DFT results

AlBNSb (space group P6̄m2) | PET-MAD-S 1.6+D3(BJ) (machine-learned potential) | Hill-averaged shear modulus G_H 40.42 GPa | Young's modulus E in the Hill approximation 102.1 GPa | c11 344.4 GPa | c12 145.8 GPa | c13 9.42 GPa | c33 29.02 GPa
TiCoNiSi₆ (space group P3m1), under +1.5% shear between [0001] and [112̄0] | DFT-PBEsol | near-Fermi-level density of states (DOS, window half-width ≈ 0.2 eV) 0.253 states/eV per atom | strain energy 1.036 meV per atom | shear stress τ 1.604 GPa
wurtzite CdSe (space group P63mc) | DFT-PBEsol | a 4.308 angstrom | cell parameter along the c axis 7.031 angstrom | volumetric mass density 5.625 g/cm³ | avg. NN distance r_NN 2.636 angstrom | shortest interatomic distance involving Cd 2.636 angstrom [experiment: a = 4.3, c = 7.011 Å (hexagonal, 297 K), density = 5.67 g/cm³ (hexagonal)]
HfTiN (space group Cmmm) | MACE-MPA-0 (machine-learned potential) | Hill-averaged shear modulus G_H 110.0 GPa | Young's modulus E in the Hill approximation 280.9 GPa
MgZn₃O₄ (space group Cm), P3m1 configuration | PET-OMat-S (machine-learned potential) | ΔE relative to the Pm ordered structure (38% unlike pairs) 1.499 meV per atom
PtAu (space group Pm3̄m) | DFT-PBEsol (remark: doubtful) | energy per atom referenced to the CuPt-type structure 101.9 meV per atom
TaNb₃O₈ (space group Cmmm), +1% strain along [001], no Poisson relaxation | SevenNet-0 (machine-learned potential) | strain energy 0.934 meV per atom | stress along the uniaxial loading direction (positive for tension) 2.428 GPa
In2AlSbAs2 (space group P3m1), +1.6% biaxial strain in the (0001) plane, other dimensions held | DFT-PBEsol | lowest zone-center optical phonon frequency (negative if imaginary) 31.54 1/cm